Simulation summary

HgZn2Te3 (Imm2) by DFT (LDA) => v_t (polycrystal) 1.799 km/s, Debye temperature Θ_D from the average sound velocity 194.4 K
Al3GaS2Se4 (P1, No. 1) by PET-MAD-S 1.6 (machine-learned potential) => v_t (polycrystal) 2.470 km/s, Debye temperature Θ_D from the average sound velocity 281.0 K
Hf3ZrPd4Ge4 (Cm, No. 8) by PET-OMAD-S (machine-learned potential) => v_t (polycrystal) 2.315 km/s, Debye temperature Θ_D from the average sound velocity 299.5 K
MnCoPd2Ni6 (C2) by MACE-MPA-0 (machine-learned potential) => v_t (polycrystal) 2.928 km/s, Debye temperature Θ_D from the average sound velocity 423.3 K
Ba2Sr2Au4AsP3 (C2) by PET-MAD-S 1.6 (machine-learned potential) => v_t (polycrystal) 2.026 km/s, Debye temperature Θ_D from the average sound velocity 229.9 K
LiCu2SbS4 (Pc) by PET-OMAD-S (machine-learned potential) => v_t (polycrystal) 2.199 km/s, Debye temperature Θ_D from the average sound velocity 272.6 K
Rh3Ni (Fmmm) by DFT-PBEsol (remark: doubtful: it relaxed to a cell whose proportions differ from the given one's by over 8%) => v_t (polycrystal) 3.436 km/s, Debye temperature Θ_D from the average sound velocity 487.0 K
Ba5Ta2Nb2O15 (P3m1, No. 156) by MACE-MPA-0 (machine-learned potential) => v_t (polycrystal) 2.819 km/s, Debye temperature Θ_D from the average sound velocity 379.7 K
LaPt2Au2 (Immm) by DFT-HSE06 => v_t (polycrystal) 1.200 km/s, Debye temperature Θ_D from the average sound velocity 148.2 K
Na2LaYTeS3 (Pm, No. 6) by PET-OMat-S (machine-learned potential) => v_t (polycrystal) 2.218 km/s, Debye temperature Θ_D from the average sound velocity 245.5 K
Y2Sc2BiTe3 (Cmmm, No. 65) by PET-MAD-S 1.6 (machine-learned potential) => v_t (polycrystal) 2.014 km/s, Debye temperature Θ_D from the average sound velocity 220.9 K
Zr2TiN3 (P-62c) by MACE-MPA-0 (machine-learned potential) => v_t (polycrystal) 3.996 km/s, Debye temperature Θ_D from the average sound velocity 576.3 K
Sn3GeSi2 (Cm, No. 8) by DFT-PBEsol => v_t (polycrystal) 2.647 km/s, Debye temperature Θ_D from the average sound velocity 290.7 K
Ce2GdMn6Si6 (Fmmm, No. 69) by SevenNet-0 (machine-learned potential) => v_t (polycrystal) 2.644 km/s, Debye temperature Θ_D from the average sound velocity 350.2 K
HgSb2S2Cl2 (C2/m, No. 12) by DFT-r2SCAN => v_t (polycrystal) 1.164 km/s, Debye temperature Θ_D from the average sound velocity 126.7 K
Sr4Sn2Sb3P (Cm) by PET-OMat-S (machine-learned potential) => v_t (polycrystal) 1.588 km/s, Debye temperature Θ_D from the average sound velocity 163.4 K